1. Li2HfBr2I4 (space group C2/m): HSE average distance from the Li site to its 5 nearest neighbors 2.954 Å
2. Li2CS3 (space group P21/m): r2SCAN+D3(BJ) average distance from the Li site to its 5 nearest neighbors 2.612 Å